DFT results

r2SCAN+SOC gives C16H38Br2N2O2 (#2) a r²SCAN energy gap with spin-orbit interaction of 5.58 eV.
r2SCAN+SOC gives C11H8N2S (#4) a r²SCAN energy gap with spin-orbit interaction of 2.99 eV.
r2SCAN+SOC gives Ag3SbCl2F6 (#12) a r²SCAN energy gap with spin-orbit interaction of 1.86 eV.
r2SCAN+SOC predicts that Ba2GeSe4 (Ama2) has a r²SCAN energy gap with spin-orbit interaction of 2.08 eV.
r2SCAN+SOC predicts that AgBiO2 (#11) has a r²SCAN energy gap with spin-orbit interaction of 1.44 eV.
r2SCAN+SOC gives La2(CN2)3 (#12) a r²SCAN energy gap with spin-orbit interaction of 3.05 eV.
r2SCAN+SOC predicts that RbTaMoO6 (Imma) has a r²SCAN energy gap with spin-orbit interaction of 2.55 eV.
r2SCAN+SOC predicts that Rb3Na2CuP2 (#194) has a r²SCAN energy gap with spin-orbit interaction of 0.71 eV.
r2SCAN+SOC gives Zr2RuPdSb2 (I-42d) a r²SCAN energy gap with spin-orbit interaction of 0.93 eV.
r2SCAN+SOC predicts that PbCu(HF2)F4 (#2) has a r²SCAN energy gap with spin-orbit interaction of 1.11 eV.
r2SCAN+SOC predicts that C4H10Cu2I2N2 (#15) has a r²SCAN energy gap with spin-orbit interaction of 2.58 eV.
r2SCAN+SOC gives Ra2OIF (C2/m) a r²SCAN energy gap with spin-orbit interaction of 2.92 eV.